Simulation summary

* Si0.5Ge0.5(100)-(2×1), with one H on each dimer atom, band of the symmetric Mo-O stretch of O bonded to Mo (one mode per cell) at the reacting site after the step Si-H* + MoO2Cl2 → Si-MoO2Cl* + HCl, 1.2 nm² cell: rev-vdW-DF2 (remark: not checked against measurements; one random arrangement of the alloy; the product may have lower forms) infrared band strength per cell for out-of-plane polarisation 49 km/mol
* gas-phase reaction Ir(MeCp)(cod) → Ir(MeCp) + cod, cod: 1,5-cyclooctadiene: a collision-limit estimate on ωB97M(2)//PBE0-D3(BJ) with Lindemann falloff (remark: not checked against measurements; the products need a change of spin) log10 of an upper bound on the rate constant in s⁻¹ at 300 °C, in 100 Pa of N$_{2}$ -27.2
* a 3-layer stack of GaS in AbbA BccB CaaC stacking, sites lettered from the bottom, anions in capitals: rev-vdW-DF2 (remark: not checked against measurements) calculated electronic band gap 1.85 eV
* (2×1) Si(100) with Cl on every dimer atom, one each, etch step (*Si)2SiCl2 + HCl(g) → (*Si)SiCl3 + *SiH (HCl breaking the Si-Si back bond; once the site has reacted with 1 HCl), periodic surface cell, 1.18 nm² in area: ωB97M-V//r2SCAN+rVV10 (remark: r2SCAN+rVV10 missed its lab check on barriers; includes the strain of a crowded layer) E(TS) − E(adsorbed state) 1.90 eV, apparent activation barrier relative to the separated reactants 1.72 eV, barrier height for the reverse reaction 2.52 eV, overall barrier (largest rise from any state to a later one) 1.90 eV
* rutile-based superlattice of TiO$_{2}$ and ZrO$_{2}$ layered parallel to the (100) plane, alternating slabs of 1 and 3 cation planes, no applied stress, P2, directions indexed on the ideal rutile cell: DFT-LDA (remark: the same calculation in PBEsol on the r2SCAN+rVV10 structure missed its lab check) aa component of the electronic dielectric tensor 5.33, ε$_{∞}$ along b 5.35, optical permittivity ε$_{∞}$ along c 5.74
* amorphous HfO2 on amorphous InGa3Zn2O8, model's only O atom bonded to one Hf, one In and one Zn in the amorphous InGa3Zn2O8 in a stack: PBEsol on HSE06 geometries (remark: atoms' shifts narrowly missed their lab check; one small model of the interface) initial-state O 1s BE shift vs. the mean BE inside a-InGa$_{3}$Zn$_{2}$O$_{8}$ -0.60 eV
* HfCp2Cl2 adsorbed on amorphous Al2O3 with 7.2 OH per nm², associative (non-dissociative) adsorption at 0.90 nm⁻²: rev-vdW-DF2//r2SCAN+rVV10 (remark: not checked against measurements; one small patch, and a learned potential made the glass; the surface is metastable, as it has a lower form) binding energy to the surface (negative if bound) -1.20 eV
* gas-phase reaction In(nacnac) → In + nacnac, nacnac: N,N'-dimethyl-2,4-pentanediiminato: CCSD(T)//PBE0-D3(BJ) (remark: not checked against measurements; spin-orbit coupling is treated only roughly) bond dissociation enthalpy at 298 K 328.9 kJ/mol
* Ir(111) with a quarter monolayer of O adsorbed at fcc hollows in a (2×2) pattern, Si atom (in C6H19N3Si; bonded to 3 N, and to O of the surface) of reacted SiH(NMe2)3 (rearranged), coverage = 0.98/nm2: r2SCAN on r2SCAN+rVV10 geometries (remark: other products may be lower) ground-state Bader charge of Si 3.07 e
* m-HfO$_{2}$, Mo interstitial, total spin moment of 1 μB in the +3 charge state and 2 μB in the +2 charge state, with a metastable structure in the +3 charge state: r2SCAN + one-dimensional multiphonon theory with HSE06 coupling (remark: the host also self-traps holes; the repulsion is overstated; such values missed their lab check badly, and real capture can be far faster) direct non-radiative multiphonon capture cross-section for holes at 300 K, defect initially in charge state +2 1.8e-24 cm²
* uncovered (111) face of copper, Cl atom (bonded to Ga) of intact adsorbed GaCl, coverage = 1.14/nm2: PBEsol ΔSCF on r2SCAN+rVV10 geometries (remark: not checked against measurements) Cl 2p3/2 core-electron binding energy shift (ΔCEBE) relative to Cl bound to Ga in an isolated GaCl molecule once the adsorbate-free substrate's work function is added -1.55 eV
* one Sn atom on free-standing graphene with a Stone-Wales defect: r2SCAN+rVV10 (remark: this method missed its lab check) maximum binding energy over all sites, relative to the free atom (positive = bound) 1.22 eV, relative energy of the permeation transition state (reference: isolated atom) 5.11 eV, adsorption energy at the most stable site relative to bulk Sn, negative if more stable than the bulk 2.17 eV, transition-state energy for passing through the sheet, relative to bulk Sn 8.50 eV, energy of the lowest-energy site referenced to the adatom on the pristine sheet -0.76 eV, transition-state energy for passing through the sheet, relative to an adatom on the pristine sheet 5.57 eV
* Rh self-adatom on Rh(111) with 25 at.% Ag in the outermost layer: RPBE (remark: the same calculation in r2SCAN+rVV10 missed its lab check on metal adatoms; functionals disagree on its spin; the added element's arrangement is assumed) adatom adsorption energy E$_{ads}$ (gas-phase atom as zero, negative if bound) -3.858 eV
* α-quartz SiO2 in P3221, B on Si's site next to interstitial Na, charge 0, atom: O with 1 B at 1.51 Å, 1 Si at 1.60 Å and 1 Na at 2.20 Å, 1.5 Å from the defect: r²SCAN ground-state Bader charge of O -1.62 e, O Bader charge variation ΔQ with respect to the perfect lattice 0.01 e
* reaction W(N(CH3)2)2* → W(CH3NCH2)(N(CH3)2)* + H* on Si-terminated tetragonal WSi2(112): RPBE//rev-vdW-DF2 (remark: this method puts whole depositions too far uphill) energy of reaction with all species adsorbed separately -0.38 eV
* CH2CNC* fragmentation step giving CH2C* + CN* on an Co(0001) slab: rev-vdW-DF2 (remark: this method missed its lab check) energy barrier for the surface reaction from the adsorbed initial state 0.32 eV